- second transition state of Mo-O bond rupture in the wet etching of MoO3 by aqueous HF2⁻ (cluster model MoO2(OH)-OMoO2OH), 4 further explicit waters, etchant at 1 mol/L, a path on which the metal first binds the new group; at this point: Mo-F forms and H transfer: ωB97M-V/SMD//B3LYP-D4 Mo-O Wiberg bond order (bond to the leaving group) 0.76, intrinsic atomic orbital charge on the central Mo 1.94 e, intrinsic atomic orbital charge on the leaving O -0.83 e
- the first transition state in the aqueous cleavage of the Mo-O bond of MoO2(OH)-OMoO2OH (a cluster model of MoO3) by H3PO4, 3 further explicit waters, etchant at 1 mol/L, a path on which the metal first binds the new group; at this point: Mo-O forms and H transfer: ωB97M-V/SMD//B3LYP-D4 Mo-O Wiberg bond order (bond to the leaving group) 0.53, intrinsic atomic orbital charge on the central Mo 1.88 e, intrinsic atomic orbital charge on the leaving O -0.79 e, Mo-O Wiberg bond order (forming bond) 0.11